Computed values

RbCr₃F₉ [P6/mmm]
functional: r2SCAN+U
R(450 nm): 3 %
R(550 nm): 24 %
R(633 nm): 31 %
R(650 nm): 31 %

LaNi₄As₂ [R-3m]
functional: r2SCAN
R(450 nm): 45 %
R(550 nm): 48 %
R(633 nm): 45 %
R(650 nm): 45 %

Ni₅P₄ [P6₃mc]
functional: r2SCAN
R(450 nm): 45 %
R(550 nm): 51 %
R(633 nm): 54 %
R(650 nm): 54 %

PtZn₂In [P6₃/mmc]
functional: r2SCAN
R(450 nm): 62 %
R(550 nm): 57 %
R(633 nm): 54 %
R(650 nm): 53 %

FeCoP₂ [P2₁/m]
functional: r2SCAN
R(450 nm): 41 %
R(550 nm): 47 %
R(633 nm): 49 %
R(650 nm): 49 %

Y₂Mg₃Rh₂ [C2/m]
functional: r2SCAN
R(450 nm): 53 %
R(550 nm): 54 %
R(633 nm): 56 %
R(650 nm): 57 %

Sc3CoRu2Sn3 [P-62m]
functional: r2SCAN
R(450 nm): 51 %
R(550 nm): 47 %
R(633 nm): 47 %
R(650 nm): 48 %

La₈InGa₂ [Immm]
functional: r2SCAN
R(450 nm): 64 %
R(550 nm): 65 %
R(633 nm): 66 %
R(650 nm): 66 %

Hf₂PdPt₃ [Pmc2₁]
functional: r2SCAN
R(450 nm): 43 %
R(550 nm): 49 %
R(633 nm): 55 %
R(650 nm): 56 %

TiVMoIr [F-43m]
functional: r2SCAN
R(450 nm): 64 %
R(550 nm): 60 %
R(633 nm): 63 %
R(650 nm): 65 %

Ir₂TaAl [P4/mmm]
functional: r2SCAN
R(450 nm): 49 %
R(550 nm): 47 %
R(633 nm): 46 %
R(650 nm): 45 %

Y₂AgZn₅ [Cmcm]
functional: r2SCAN
R(450 nm): 50 %
R(550 nm): 60 %
R(633 nm): 69 %
R(650 nm): 70 %

Li₃TcH₆ [Pnnm]
functional: r2SCAN
R(450 nm): 19 %
R(550 nm): 24 %
R(633 nm): 31 %
R(650 nm): 33 %

Fe₆GaGe [P-6m2]
functional: r2SCAN
R(450 nm): 55 %
R(550 nm): 56 %
R(633 nm): 57 %
R(650 nm): 57 %

TiNi₉In₂ [P4/mmm]
functional: r2SCAN
R(450 nm): 59 %
R(550 nm): 62 %
R(633 nm): 68 %
R(650 nm): 69 %

Au₅Bi₆ [C2/m]
functional: r2SCAN+rVV10
R(450 nm): 72 %
R(550 nm): 72 %
R(633 nm): 74 %
R(650 nm): 74 %